Calculated properties

1. film of hexagonal Ti (0001) on 2H-AgAlO2 (11-20): r2SCAN+rVV10 minimum distance across the interface d_min 1.92 Å, dipole-induced potential shift at the interface 0.921 eV
2. InxGa1−xP (x = 0.125)/Al0.875Ga0.125As0.625P0.375 heterojunction, strained to GaP (001): HSE06 + spin-orbit coupling Ec(Al0.875Ga0.125As0.625P0.375) - Ec(In0.125Ga0.875P) -0.432 eV, Ev(In0.125Ga0.875P) - Ev(Al0.875Ga0.125As0.625P0.375) 0.0922 eV, calculated Eg(In0.125Ga0.875P) 2.11 eV, calculated Eg(Al0.875Ga0.125As0.625P0.375) 1.77 eV
3. MgS0.625Te0.375/Zn0.625Cd0.375Se0.0625Te0.9375 on ZnTe(001): HSE06 + spin-orbit coupling Ec(Zn0.625Cd0.375Se0.0625Te0.9375) - Ec(MgS0.625Te0.375) -0.386 eV, Ev(MgS0.625Te0.375) - Ev(Zn0.625Cd0.375Se0.0625Te0.9375) -0.934 eV, calculated Eg(MgS0.625Te0.375) 2.88 eV, calculated Eg(Zn0.625Cd0.375Se0.0625Te0.9375) 1.56 eV
4. film of cubic ScS (100) on orthorhombic Sb2Se3 (100): r2SCAN+rVV10 (remark: this method failed a lab check: work of separation) interfacial work of separation 0.725 J/m2
5. film of tetragonal NbPd3 (001) on tetragonal Cu2CdGeSe4 (001): r2SCAN+rVV10 (remark: this method failed a lab check: work of separation) interfacial work of separation 2.72 J/m2
6. cubic Ge (100)/tetragonal Hg2GeSe4 (001): r2SCAN+rVV10 with HSE06 band edges Ev(Ge) - Ev(Hg2GeSe4) 0.714 eV, Ec(Ge) - Ec(Hg2GeSe4) 0.264 eV
7. film of hexagonal Co (10-11) on orthorhombic ScAlO3 (110): r2SCAN+rVV10 minimum distance across the interface d_min 1.94 Å, dipole-induced potential shift at the interface 0.649 eV
8. film of hexagonal C (0001) on rhombohedral CrI3 (0001): r2SCAN+rVV10 minimum distance across the interface d_min 3.48 Å, dipole-induced potential shift at the interface -0.794 eV
9. monoclinic Bi2In4S9 (101)/trigonal ThCu2P2 (0001): r2SCAN+rVV10 with HSE06 band edges Ev(Bi2In4S9) - Ev(ThCu2P2) -1.84 eV, Ec(Bi2In4S9) - Ec(ThCu2P2) 0.116 eV
10. film of cubic InAs (110) on orthorhombic Ta3N5 (001): r2SCAN+rVV10 interfacial work of separation 0.829 J/m2, minimum distance across the interface d_min 2.27 Å, dipole-induced potential shift at the interface 0.611 eV
11. cubic Rb2Se (111)/trigonal CaMg2N2 (0001): r2SCAN+rVV10 with HSE06 band edges Ev(Rb2Se) - Ev(CaMg2N2) -0.566 eV, Ec(Rb2Se) - Ec(CaMg2N2) -1.24 eV
12. film of rhombohedral SrCN2 (01-12) on cubic Mg2Ge (110), fit 2: r2SCAN+rVV10 interfacial work of separation 0.808 J/m2, minimum distance across the interface d_min 2.08 Å, dipole-induced potential shift at the interface -1.82 eV
13. tetragonal SnO (001)/cubic BaTe (100): r2SCAN+rVV10 with HSE06 band edges Ev(SnO) - Ev(BaTe) 0.449 eV, Ec(SnO) - Ec(BaTe) -1.35 eV
14. β-(AlxGa1−x)2O3 (x = 0.625)/β-AlGaO3 heterojunction, strained to β-Al1.25Ga0.75O3 (010): a dielectric-dependent hybrid + spin-orbit coupling (remark: this method failed a lab check: barrier for holes) Ev(β-Al1.25Ga0.75O3) - Ev(β-AlGaO3) -0.0711 eV
15. Fd-3m Ti2C(110) on Fm-3m NaH(100): r2SCAN+rVV10 with HSE06 band edges (remark: this method failed a lab check: a barrier's change between two metals on one substrate) n-SBH 2.35 eV, p-SBH 2.55 eV
16. film of hexagonal Cd (0001) on rhombohedral NaErS2 (0001): r2SCAN+rVV10 (remark: this method failed a lab check: work of separation) interfacial work of separation 0.436 J/m2
17. film of fcc Al (100) on trigonal SrMg2N2 (10-11): r2SCAN+rVV10 minimum distance across the interface d_min 1.85 Å, dipole-induced potential shift at the interface 1.87 eV
18. film of body-centered tetragonal In (001) on orthorhombic AuSn4 (010): r2SCAN+rVV10 interfacial work of separation 0.836 J/m2, minimum distance across the interface d_min 2.83 Å, ΔΦ (In relative to AuSn4) -0.336 eV
19. film of cubic MgPd (110) on cubic MgAu (110): r2SCAN+rVV10 interfacial work of separation 2.48 J/m2, minimum distance across the interface d_min 2.74 Å, ΔΦ (MgPd relative to MgAu) -0.0496 eV
20. Pnnm NiSb2(010) on Cmc21 Bi2GeO5(100): r2SCAN+rVV10 with HSE06 band edges (remark: this method failed a lab check: a barrier's change between two metals on one substrate) n-SBH 0.284 eV, p-SBH 3.25 eV
21. Ti in Cu at 850 K: DFT (r2SCAN) free energy of grain boundary segregation -0.404 eV, segregation energy at the most favourable site -0.527 eV, solute-induced volume change ΔV per solute atom 5.16 Å3
22. P4/nmm SrHCl(001) on F-43m InP(110), fit 2: r2SCAN+rVV10 interfacial work of separation 0.401 J/m2, minimum distance across the interface d_min 2.86 Å, dipole-induced potential shift at the interface -0.544 eV
23. I-42d AgAlSe2(101) on C2/m Ga2O3(100): r2SCAN+rVV10 interfacial work of separation 0.622 J/m2, minimum distance across the interface d_min 1.83 Å, dipole-induced potential shift at the interface 1.15 eV
24. Ba/Ga2AsSb (110) Schottky contact: r2SCAN with HSE06 band edges (remark: this method failed a lab check: a barrier's change between two contacts on one III–V crystal; this method failed a lab check: a barrier's change between two nitrides or other such compounds on Si or Ge) n-SBH 0.128 eV, p-SBH 0.283 eV